DFT results

- monoclinic Ge<sub>2</sub>OF<sub>5</sub> in C2/m, no. 12, conduction electrons: HSE06+SOC maximum PF/τ at 300 K 3.2 ×10¹⁰ W/(m K² s), maximum PF/τ at 600 K 8.7 ×10¹⁰ W/(m K² s), maximum PF/τ at 900 K 15 ×10¹⁰ W/(m K² s)
- tetragonal AgIn<sub>5</sub>Se<sub>4</sub>S<sub>4</sub> in P-42m, no. 111, conduction electrons: HSE06+SOC maximum PF/τ at 300 K 1.7 ×10¹⁰ W/(m K² s), maximum PF/τ at 600 K 4.6 ×10¹⁰ W/(m K² s), maximum PF/τ at 900 K 8.2 ×10¹⁰ W/(m K² s)
- tetragonal Be<sub>2</sub>SnSiAs<sub>4</sub> in I-4, no. 82, holes: r2SCAN+SOC (remark: The undoped crystal's own electrons and holes change the coefficient by 10 μV/K or more up to 10¹⁸ per cm³ at 900 K, and the second set's often at heavier doping and lower temperature too. Those values hang on the gap, and on giving electrons and holes the same relaxation time. r2SCAN usually makes a gap too narrow. HSE06 gives these bands a gap of 1.20 eV) maximum power factor per unit relaxation time (PF/τ) for Seebeck magnitudes ≥ 100 μV/K at 300 K 6.2 ×10¹⁰ W/(m K² s), maximum power factor per unit relaxation time (PF/τ) for Seebeck magnitudes ≥ 100 μV/K at 600 K 26 ×10¹⁰ W/(m K² s)
- La4NiO8 in Cmmm, holes: HSE06+SOC maximum PF/τ at 300 K 12 ×10¹⁰ W/(m K² s), maximum PF/τ at 600 K 19 ×10¹⁰ W/(m K² s), maximum PF/τ at 900 K 26 ×10¹⁰ W/(m K² s)
- cubic MgHg<sub>3</sub>Se<sub>4</sub> in P-43m, no. 215, holes: r2SCAN+SOC (remark: The undoped crystal's own electrons and holes change the coefficient by 10 μV/K or more up to 10¹⁸ per cm³ at 300 K, up to 10¹⁹ at 600 K and up to 10²⁰ at 900 K, and the second set's often at heavier doping and lower temperature too. Those values, of which some even have their sign reversed, hang on the gap, and on giving electrons and holes the same relaxation time. r2SCAN usually makes a gap too narrow. HSE06 gives these bands a gap of 0.65 eV) maximum PF/τ at 300 K 9.1 ×10¹⁰ W/(m K² s), maximum PF/τ at 600 K 33 ×10¹⁰ W/(m K² s), maximum PF/τ at 900 K 60 ×10¹⁰ W/(m K² s)
- Na2HgPb in F-43m, holes: r2SCAN+SOC (remark: The undoped crystal's own electrons and holes change the coefficient by 10 μV/K or more up to 10²⁰ per cm³ at 300 K, up to 10²¹ at 600 K and up to 10²¹ at 900 K, and the second set's often at heavier doping and lower temperature too. Those values, of which some even have their sign reversed, hang on the overlap, and on giving electrons and holes the same relaxation time. r2SCAN can close a real gap. HSE06 gives these bands no gap) maximum PF/τ at 300 K 0.99 ×10¹⁰ W/(m K² s), maximum PF/τ at 600 K 2.3 ×10¹⁰ W/(m K² s), maximum PF/τ at 900 K 2.8 ×10¹⁰ W/(m K² s)
- Na3GaF6 in P21/c, holes: r2SCAN+SOC (remark: The holes are so heavy that they may hop rather than move in bands, which the calculation assumes) maximum PF/τ at 300 K 3.9 ×10¹⁰ W/(m K² s), maximum PF/τ at 600 K 3.6 ×10¹⁰ W/(m K² s), maximum PF/τ at 900 K 3.7 ×10¹⁰ W/(m K² s)
- monoclinic PdP<sub>2</sub> (palladium diphosphide) in C2/c, no. 15, conduction electrons: r2SCAN+SOC (remark: The undoped crystal's own electrons and holes change the coefficient by 10 μV/K or more up to 10¹⁸ per cm³ at 600 K and up to 10¹⁹ at 900 K, and the second set's often at heavier doping and lower temperature too. Those values hang on the gap, and on giving electrons and holes the same relaxation time. r2SCAN usually makes a gap too narrow. HSE06 gives these bands a gap of 0.99 eV) maximum power factor per unit relaxation time (PF/τ) for Seebeck magnitudes ≥ 100 μV/K at 300 K 16 ×10¹⁰ W/(m K² s)
- rhombohedral InAlSb<sub>2</sub> in R3m, no. 160, conduction electrons: r2SCAN+SOC (remark: The undoped crystal's own electrons and holes change the coefficient by 10 μV/K or more up to 10¹⁸ per cm³ at 900 K, and the second set's often at heavier doping and lower temperature too. Those values hang on the gap, and on giving electrons and holes the same relaxation time. r2SCAN usually makes a gap too narrow. HSE06 gives these bands a gap of 0.91 eV) maximum power factor per unit relaxation time (PF/τ) for Seebeck magnitudes ≥ 100 μV/K at 300 K 9.2 ×10¹⁰ W/(m K² s), maximum power factor per unit relaxation time (PF/τ) for Seebeck magnitudes ≥ 100 μV/K at 600 K 35 ×10¹⁰ W/(m K² s)
- orthorhombic La<sub>2</sub>OTe<sub>2</sub> in Ibam, no. 72, conduction electrons: HSE06+SOC maximum PF/τ at 300 K 2.7 ×10¹⁰ W/(m K² s), maximum PF/τ at 600 K 7.4 ×10¹⁰ W/(m K² s), maximum PF/τ at 900 K 13 ×10¹⁰ W/(m K² s)
- rhombohedral TlTbS<sub>2</sub> in R-3m, no. 166, conduction electrons: r2SCAN+SOC maximum PF/τ at 300 K 18 ×10¹⁰ W/(m K² s), maximum PF/τ at 600 K 59 ×10¹⁰ W/(m K² s), maximum PF/τ at 900 K 95 ×10¹⁰ W/(m K² s)
- triclinic La<sub>4</sub>Bi<sub>2</sub>O<sub>9</sub> in P1, no. 1, conduction electrons: r2SCAN+SOC maximum PF/τ at 300 K 4.9 ×10¹⁰ W/(m K² s), maximum PF/τ at 600 K 9.5 ×10¹⁰ W/(m K² s), maximum PF/τ at 900 K 12 ×10¹⁰ W/(m K² s)
- C8H8Cl2N4Zn in Ccce, electrons: HSE06+SOC maximum PF/τ at 300 K 7.8 ×10¹⁰ W/(m K² s), maximum PF/τ at 600 K 13 ×10¹⁰ W/(m K² s), maximum PF/τ at 900 K 13 ×10¹⁰ W/(m K² s)
- Ca2MgO3 in Immm, electrons: HSE06+SOC maximum power factor per unit relaxation time (PF/τ) for Seebeck magnitudes ≥ 100 μV/K at 300 K 8.2 ×10¹⁰ W/(m K² s)
- HPC-bismuth(III) oxide, conduction electrons: r2SCAN+SOC maximum PF/τ at 300 K 6.5 ×10¹⁰ W/(m K² s), maximum PF/τ at 600 K 18 ×10¹⁰ W/(m K² s), maximum PF/τ at 900 K 30 ×10¹⁰ W/(m K² s)
- cubic potassium fluorosilicate, conduction electrons: HSE06+SOC maximum PF/τ at 300 K 3.1 ×10¹⁰ W/(m K² s), maximum PF/τ at 600 K 8.8 ×10¹⁰ W/(m K² s), maximum PF/τ at 900 K 16 ×10¹⁰ W/(m K² s)